Calculated properties

pristine monoclinic HfO2(-111), surface Hf atom (bonded to 6 O, and to Cl of the adsorbate; 1.3 Å below the adsorbate-free surface's top heavy atom; one of 3 alike) beside the adsorbed product of the step TiCl3* → TiCl2* + Cl* (earlier: TiCl4 dissociates at its bond to Cl), surface coverage 0.76 nm⁻² / r2SCAN ΔSCF on r2SCAN+rVV10 geometries (remark: its lab check passed, but had no case like this; the product may have lower forms; less sure for a transition metal in a compound) / Hf 4f7/2 BE shift from the substrate signal 0.28 eV / initial-state Hf 4f7/2 chemical shift referenced to the substrate signal 0.25 eV / final-state relaxation term in BE(Hf 4f7/2) − BE(substrate Hf 4f7/2) 0.03 eV